Calculated properties

Task: estimate the r2SCAN+rVV10 result for the removal of one surface atom as H2O(g) on rearranged form of amorphous SiO2 with free OH, after adsorbing 4.1 HF per nm² (1.45 nm² cell) (remark: not checked against measurements; a rebuilt layer, which a real surface needn't reach; an upper bound; one patch of a glass that a learned potential made).
Answer: lowest-energy removal cost among the sites examined, any ligands taken off the surface 0.84 eV

Q: What does B2GP-PLYP-D3(BJ)//ωB97X-D3(BJ) give for the gas-phase electron-impact dissociative ionization NbBr4 + e⁻ → Br⁺ + NbBr3 + 2e⁻ (remark: not checked against measurements)?
A: The thermodynamic energy threshold E_thr at 0 K is 15.34 eV.